Nb diffusion in bulk bcc Mo by RPBE (remark: the same calculation in r2SCAN missed its lab check) => excess energy of Nb on a substitutional site over the most favorable Nb configuration there 0.00 eV, relative energy of the substitutional Nb–vacancy pair on Mo sites, referenced to the most stable Nb state there 2.75 eV